Calculated properties

Task: estimate the harmonic transition-state theory on RPBE//rev-vdW-DF2 result for the reaction Mo((CH3)3CN)2(N(CH3)2)2* → Mo((CH3)3CN)(N(CH3)2)2* + (CH3)3CN* on Mo(110) precovered with 9.1 NH per nm² (1.75 nm² cell) (remark: the layer rearranges into a higher form than its reference, and a lower one may exist; may be too fast, as any rise to the separated fragments isn't counted).
Answer: log₁₀ of the reaction probability per gas-surface collision at 300 °C, without blocking by the layer -62.0